DFT results

r²SCAN on HSE06 geometries gives Ca on Ga's site next to In on Ga's site in wurtzite GaN in P63mc (charge 0, spin 1/2, about C1 symmetry, nucleus: Ga with 4 N at 1.92 to 1.98 Å, 1.98 Å from the atom with the most spin) (remark: the isotropic part lacks core polarization; in a test radical the isotropic part was over 25% off the all-electron value) a Fermi contact term for ⁶⁹Ga of -82.2 MHz and a b(⁶⁹Ga) (axial hf term, A∥ = a + 2b) of -2.20 MHz.